DFT results

Calculations on the reaction Ge2H6(g) → GeH3* + GeH3* (dissociative adsorption) at the two atoms of the upper terrace's last dimer (bare Si and bare Si) on Si(001)-(2×1):H surface with SB steps of the rebonded type, bare only at the reaction site (4.73 nm² cell) with r²SCAN+rVV10 (remark: this method missed its lab check on barriers; other bonds change too; the product isn't quite the equation's) yield an activation energy of the reverse reaction of 1.35 eV.
Calculations on the etch step (*O)3Si(CF3) + HF(g) + H2O(g) → (*O)2SiF(CF3) + *OH + H2O(g) (HF breaking the Si-O back bond, with H2O as the proton's relay) on OH-terminated SiO2(101) (α-cristobalite, single silanols, 4.9 OH nm⁻²) (1.63 nm² cell) with r²SCAN+rVV10 (remark: this method missed its lab check on barriers; a lower path may exist; the product is barely a minimum; the saddle may be that of another motion) yield a reverse barrier from the adsorbed products of 0.02 eV.